{"compound": "SnHfZn2O6", "space_group": "R3, #146", "method": "DFT (PBEsol)", "lowest zone-center optical phonon frequency (negative if imaginary) [1/cm]": 82.11, "direction-averaged optical dielectric constant": 4.683, "polarization-averaged long-wavelength refractive index": 2.164, "refractive index difference n_e − n_o": -0.035}
{"compound": "NbTaLi2O6", "space_group": "R-3, #148", "method": "SevenNet-l3i5+D3(BJ) (machine-learned potential)", "lowest zone-center optical phonon frequency (negative if imaginary) [1/cm]": -81.19}
{"compound": "CuScOSe", "space_group": "Pmm2, #25", "method": "DFT (PBE)", "lowest zone-center optical phonon frequency (negative if imaginary) [1/cm]": 75.18}
{"compound": "rock-salt germanium carbide", "system": "-1.5% (001) biaxial strain", "method": "r2SCAN meta-GGA", "lowest zone-center optical phonon frequency (negative if imaginary) [1/cm]": -173.9}